| crystal | symmetry | functional | average of the 6 shortest interatomic distances from the Ti site [angstrom] |
|---|---|---|---|
| Ti4Se3Te5 | Cm | r²SCAN+rVV10 | 2.710 |
| HfZr₂TiTe₈ | P2/m, no. 10 | r²SCAN+D3(BJ) | 2.801 |
| TiSeTe | P2₁/m, no. 11 | r²SCAN+D3(BJ) | 2.656 |
| HfTiS₃Se | Pm, no. 6 | r²SCAN+D3(BJ) | 2.466 |